ZrS2 (zirconium disulfide), 2D slab by DFT-r2SCAN => average two-dimensional elastic modulus E2D 79.12 N/m
InTe (indium monotelluride), 2D slab by DFT-r2SCAN => average two-dimensional elastic modulus E2D 45.32 N/m
WSSe, 2D slab by optB88-vdW => average two-dimensional elastic modulus E2D 127.8 N/m
TiSnTeS3, 2D slab by MACE-MPA-0 (machine-learned potential) (remark: doubtful: differences from other cells or methods may come from unequal k-meshes, smearings or other settings) => average two-dimensional elastic modulus E2D 44.40 N/m
InS (indium monosulfide), 2D slab by PET-OMAD-S (machine-learned potential) => average two-dimensional elastic modulus E2D 50.60 N/m
ZrSe2 (zirconium diselenide), 2D slab by PET-OMat-S (machine-learned potential) => average two-dimensional elastic modulus E2D 58.41 N/m
TiS2 (titanium disulfide), 2D slab by rev-vdW-DF2 => average two-dimensional elastic modulus E2D 53.06 N/m
BiTeCl (bismuth tellurochloride), 2D slab by DFT (LDA) => average two-dimensional elastic modulus E2D 29.46 N/m